{"compound": "amorphous gallium-zinc oxide (1:1 Ga:Zn)", "system": "O atom (neighbours Ga at 1.91 Å (which has 4 O), Zn at 1.96 Å (3 O), Zn at 2.07 Å (4 O), Zn at 2.14 Å (4 O); 3.06 Å from the defect) at an O vacancy holding one H (charge -1; as H on metal; the missing O was bonded to 1 Ga and 3 Zn; nearest metals Ga at 1.5 Å, Zn at 1.7 Å, Zn at 1.8 Å, Zn at 2.0 Å and Ga at 3.3 Å)", "method": "LAK on r²SCAN geometries", "remark": "such values missed their lab check; a learned potential made the glass; metals trap two of the electrons, and in HSE06 such forms are almost never as stable as charge +1", "oxygen-17 quadrupolar coupling C_Q [MHz]": 1.63, "η_Q": 0.35}
{"compound": "amorphous In-Ga-Zn oxide (In:Ga:Zn = 5:1:6)", "system": "O atom (bonded to 3 In and 1 Zn at 1.94 to 2.25 Å), defect-free, quenched sample 3", "method": "HSE06 on r²SCAN geometries", "remark": "such values missed their lab check; a learned potential made the glass; the sign means little, as η is near 1", "oxygen-17 quadrupolar coupling C_Q [MHz]": -1.97}
{"compound": "amorphous In-Ga oxide (In:Ga = 2:1)", "system": "O atom (bonded to 2 In and 2 Ga at 1.86 to 2.45 Å), defect-free, quenched sample 2", "method": "r²SCAN with semicore states", "remark": "such values missed their lab check; a learned potential made the glass", "oxygen-17 quadrupolar coupling C_Q [MHz]": 4.55}
{"compound": "a-In–Ga–Zn–O with cation ratio In:Ga:Zn = 4:2:3", "system": "O atom (bonded to 2 In and 1 Zn; 2.84 Å from the defect) at an O vacancy (charge 0; the missing O was bonded to 2 In and 2 Zn; nearest metals In at 1.7 Å, In at 2.2 Å, Zn at 2.2 Å, Zn at 2.6 Å and In at 3.4 Å)", "method": "DFT-r2SCAN", "remark": "such values missed their lab check; a learned potential made the glass", "oxygen-17 quadrupolar coupling C_Q [MHz]": 6.16, "η_Q": 0.25}
{"compound": "amorphous In-Ga-Zn oxide (In:Ga:Zn = 1:3:6)", "system": "O atom (bonded to 3 Zn; to 1 In and 2 Zn without the defect; 2.94 Å from the defect) at an O vacancy holding one H (charge -1; as H on metal; the missing O was bonded to 1 In, 1 Ga and 2 Zn; nearest metals Ga at 1.9 Å, Zn at 2.0 Å, Zn at 2.3 Å, In at 2.9 Å and Zn at 3.5 Å)", "method": "DFT-r2SCAN", "remark": "such values missed their lab check; a learned potential made the glass; it may ionize in a larger cell; metals trap two of the electrons, and in HSE06 such forms are almost never as stable as charge +1", "oxygen-17 quadrupolar coupling C_Q [MHz]": 5.17, "η_Q": 0.71}
{"compound": "amorphous InGaZnO4 (cooled at 3 K/ps)", "system": "O atom (neighbours Ga at 1.90 Å (which has 4 O), Ga at 1.98 Å (5 O), In at 2.20 Å (5 O), In at 2.23 Å (5 O); 2.24 Å from the defect) at an O vacancy (charge +2; the missing O was bonded to 3 In; nearest metals In at 1.9 Å, In at 2.3 Å, In at 2.3 Å, Ga at 3.0 Å and Ga at 3.5 Å)", "method": "HSE06 on r²SCAN geometries", "remark": "such values missed their lab check; a learned potential made the glass", "oxygen-17 quadrupolar coupling C_Q [MHz]": -2.16, "η_Q": 0.28}
{"compound": "amorphous In-Ga-Zn oxide (In:Ga:Zn = 3:1:1)", "system": "O atom (bonded to 3 In and 1 Zn; 3.44 Å from the defect) at interstitial H (charge -1; as H on metal; nearest metals In at 1.7 Å, In at 2.1 Å, In at 3.1 Å, In at 3.5 Å and Ga at 4.0 Å)", "method": "HSE06 on r²SCAN geometries", "remark": "such values missed their lab check; a learned potential made the glass; usually not the lowest form at this charge; includes a lasting rearrangement of the glass", "oxygen-17 quadrupolar coupling C_Q [MHz]": 2.04}
{"compound": "a-In–Ga–Zn–O with cation ratio In:Ga:Zn = 2:2:1", "system": "O atom (bonded to 2 In, 1 Ga and 1 Zn; 3.62 Å from the defect) at interstitial H (charge -1; as a hydroxyl; nearest metals Zn at 2.5 Å, Ga at 2.5 Å, In at 2.8 Å, Zn at 2.8 Å and In at 3.0 Å)", "method": "LAK on r²SCAN geometries", "remark": "such values missed their lab check; a learned potential made the glass; metals trap two of the electrons, and in HSE06 such forms are almost never as stable as charge +1", "oxygen-17 quadrupolar coupling C_Q [MHz]": 5.29}